crystal  space group  case  theory  IP [eV]
BaMoF6  -  (11-20) film, about 11 Å thick (on the ordered crystal's own axes)  HSE06  6.75
(100)-oriented Al1 Cs1 Te2 surface  I4/mcm  thickness t = 13.5 Å  r2SCAN  5.39